Calculated properties

Calculations on trigonal TaWSSe3 (P-3m1, trigonal) (pressurized to 8 GPa) with SCAN+rVV10 yield a density of states within about 0.4 eV of the Fermi level of 0.329 states/eV per atom. Calculations on orthorhombic SrMoO3 ((001) in-plane biaxial strain of +0.8%) with HSE03 yield a density of states within about 0.4 eV of the Fermi level of 0.327 states/eV per atom, an energy relative to the unstrained cell of 1.487 meV/atom and a mean in-plane stress, positive in tension of 2.429 GPa. With DFT (PBEsol), we obtain for trigonal Sn5Ge10Pb (P3m1, trigonal) a density of states within about 0.4 eV of the Fermi level of 0.141 states/eV per atom. Calculations on Y2Cu4Bi5 (I4/mmm) with DFT (r2SCAN) yield a density of states within about 0.4 eV of the Fermi level of 0.317 states/eV per atom. Calculations on hexagonal CaLaYCu6 (P6/mmm, hexagonal) with PBEsol+U yield a density of states within about 0.4 eV of the Fermi level of 0.609 states/eV per atom. With DFT-LDA, we obtain for monoclinic HfTi2N3 (C2/m, monoclinic) (+1% biaxial (010) strain at constant perpendicular cell length) a density of states within about 0.4 eV of the Fermi level of 0.381 states/eV per atom, an energy relative to the unstrained cell of 4.613 meV/atom and a mean in-plane stress, positive in tension of 7.081 GPa. Calculations on orthorhombic FeCo2B (Pnma, orthorhombic) with DFT (PBEsol) yield a density of states within about 0.4 eV of the Fermi level of 0.951 states/eV per atom, a spin polarisation near the Fermi level of -49.88 % and a largest spin moment on one atom of 2.270 μB. With DFT (PBEsol), we obtain for monoclinic Mn2Co3Pt4Ni3 (P2/m, monoclinic) ((001) in-plane biaxial strain of +3%) a density of states within about 0.4 eV of the Fermi level of 1.327 states/eV per atom, a spin polarisation near the Fermi level of -23.02 %, a largest spin moment on one atom of 3.279 μB, an energy relative to the unstrained cell of 13.88 meV/atom and a mean in-plane stress, positive in tension of 5.288 GPa. With DFT (r2SCAN), we obtain for mawsonite (Cu6Fe2SnS8) (+3% biaxial (001) strain at constant perpendicular cell length) (remark: not the ground state) a density of states within about 0.4 eV of the Fermi level of 0.467 states/eV per atom, a spin polarisation near the Fermi level of 22.06 %, a largest spin moment on one atom of 3.354 μB, an energy relative to the unstrained cell of 15.45 meV/atom and a mean in-plane stress, positive in tension of 4.536 GPa. With DFT (r2SCAN), we obtain for triclinic ZnCu2Al2Te6 (P1, triclinic) a density of states within about 0.4 eV of the Fermi level of 0.443 states/eV per atom. With vdW-DF2, we obtain for monoclinic Sn4S6TeSe (Pm, monoclinic) (at the lattice parameters of W4S6TeSe) a density of states within about 0.4 eV of the Fermi level of 0.358 states/eV per atom. With PBEsol+SOC, we obtain for hexagonal Co6AlGaSi4 (P6/mmm, hexagonal) a density of states within about 0.4 eV of the Fermi level of 0.786 states/eV per atom, a largest spin moment on one atom of 0.241 μB and a largest orbital moment on one atom, in size of 0.020 μB. With DFT (r2SCAN), we obtain for WSi2 (Pnma) (-0.8% biaxial strain in the (001) plane) a density of states within about 0.4 eV of the Fermi level of 0.093 states/eV per atom, an energy relative to the unstrained cell of 2.600 meV/atom and a mean in-plane stress, positive in tension of -3.757 GPa. Calculations on hexagonal TiCo6Ge6 (P6/mmm, hexagonal) ([11-20] axis strained uniaxially by -2%) with DFT (PBEsol) yield a density of states within about 0.4 eV of the Fermi level of 0.797 states/eV per atom, an energy relative to the unstrained cell of 4.644 meV/atom and a uniaxial stress, positive in tension of -5.860 GPa. Calculations on cubic LaAg3O4 (Pm-3n, cubic) with DFT (PBEsol) yield a density of states within about 0.4 eV of the Fermi level of 0.334 states/eV per atom, a shear modulus (Hill average) of 27.38 GPa, a Young's modulus (Hill average) of 77.20 GPa, an elastic constant C11 of 202.0 GPa, an elastic constant C12 of 112.5 GPa and an elastic constant C44 of 19.48 GPa. With hybrid DFT (HSE06), we obtain for Pd4NiAgIn6 (I4/mmm) a density of states within about 0.4 eV of the Fermi level of 0.234 states/eV per atom. Calculations on orthorhombic ScRhGa (Pnma, orthorhombic) with DFT (r2SCAN) yield a density of states within about 0.4 eV of the Fermi level of 0.597 states/eV per atom. With DFT (PBEsol), we obtain for triclinic Rh4Cu6NiRu (P-1, triclinic) a density of states within about 0.4 eV of the Fermi level of 1.052 states/eV per atom. Calculations on tetragonal WAlO4 (P-421m, tetragonal) with N12 yield a density of states within about 0.4 eV of the Fermi level of 0.600 states/eV per atom. Calculations on Cu9Cd2Ge (P4/mmm) with DFT (PBEsol) yield a density of states within about 0.4 eV of the Fermi level of 0.273 states/eV per atom. Calculations on tetragonal Y2Cu4As5 (I4/mmm, tetragonal) ([110] axis strained uniaxially by -0.8%) with MS-PBEl yield a density of states within about 0.4 eV of the Fermi level of 0.296 states/eV per atom. Calculations on orthorhombic Hf5Ga6 (Cmmm, orthorhombic) (at the lattice parameters of Ti5Ga6) with DFT (r2SCAN) yield a density of states within about 0.4 eV of the Fermi level of 0.371 states/eV per atom. With DFT (r2SCAN), we obtain for monoclinic Ba3Sr3Ir3Al2Ga (Cm, monoclinic) a density of states within about 0.4 eV of the Fermi level of 0.768 states/eV per atom. Calculations on orthorhombic HfTi2Cu4Si4 (Imm2, orthorhombic) with DFT (PBEsol) yield a density of states within about 0.4 eV of the Fermi level of 0.510 states/eV per atom.